First-principles data

a mean-field microkinetic model on r2SCAN+rVV10//rev-vdW-DF2 (worse than guessing on published processes) predicts that thermal atomic layer deposition of rhodium on Rh(111) from rhodium acetylacetonate (Rh(acac)3) and H2 (doses: 10 Pa for 2 s then 100 Pa for 10 s, with 5 s purges, acac: acetylacetonate) (remark: this model missed its lab check; the model has no sink for the precursor's carbon, so any that stays limits growth; the slab's lower magnetic state isn't used; self-limited growth) has a net number of Rh atoms deposited per unit area per cycle at 300 °C of 0.88 atoms/nm² and a net number of Rh atoms deposited per unit area per cycle at 400 °C of 0.81 atoms/nm².